H-terminated Si(001)-(2×1) under −3.0% in-plane strain, reaction PH3(g) + H* → PH2* + H2(g) (exchange with a surface group; the two bonds swap partners) at a surface Si atom, 2.22 nm² cell / transition-state theory on r²SCAN+rVV10 (remark: not checked against measurements) / log rate (base 10, s⁻¹ per free site) with the gas at 1 Torr as the initial state, at 400 °C -11.6 / log rate (base 10, s⁻¹ per free site) with the gas at 1 Torr as the initial state, at 600 °C -8.2 / log rate (base 10, s⁻¹ per free site) with the gas at 1 Torr as the initial state, at 800 °C -6.0 / log rate (base 10, s⁻¹ per free site) with the gas at 1 Torr as the initial state, at 1000 °C -4.5
clean Si(001)-2x1, Ge top layer, reaction PH3(g) → PH2* + H* (dissociative adsorption) at the two atoms of one dimer (bare Ge and bare Ge), 2.36 nm² cell / transition-state theory on r²SCAN+rVV10 (remark: this method missed its lab check on barriers) / log rate (base 10, s⁻¹ per free site) with the gas at 1 Torr as the initial state, at 400 °C 3.4 / log rate (base 10, s⁻¹ per free site) with the gas at 1 Torr as the initial state, at 600 °C 3.2 / log rate (base 10, s⁻¹ per free site) with the gas at 1 Torr as the initial state, at 800 °C 3.1 / log rate (base 10, s⁻¹ per free site) with the gas at 1 Torr as the initial state, at 1000 °C 3.1 / base-10 logarithm of the rate constant (s⁻¹) at 400 °C, with the adsorbed state as the initial state 6.2 / base-10 logarithm of the rate constant (s⁻¹) at 600 °C, with the adsorbed state as the initial state 7.6
amorphous SiO<sub>2</sub> with an OH coverage of 4.1 nm⁻², etch step (*O)2SiF2 + H2O(g) → (*O)SiF2(OH) + *OH (H2O breaking the Si-O back bond; once the site has reacted with 1 HF), at a site where one Si atom starts bonded to F at 1.57, F at 1.57, O at 1.61, O at 1.61 Å, 1.45 nm² cell / transition-state theory on HSE06-D3(BJ)//r²SCAN+rVV10 (remark: r2SCAN+rVV10 missed its lab check on barriers; a higher saddle may lie on the way; one patch of a glass that a learned potential made; one site of one small amorphous model; the surface is metastable, as it has a lower form) / lg(r/s⁻¹) per free surface site at 250 °C, starting from the gas at a pressure of 1 Torr -6.6 / lg(r/s⁻¹) per free surface site at 600 °C, starting from the gas at a pressure of 1 Torr -3.1 / base-10 logarithm of the forward rate constant in s⁻¹ at 25 °C, with the adsorbed state as the initial state -13.7 / base-10 logarithm of the forward rate constant in s⁻¹ at 250 °C, with the adsorbed state as the initial state -2.5 / base-10 logarithm of the forward rate constant in s⁻¹ at 600 °C, with the adsorbed state as the initial state 3.5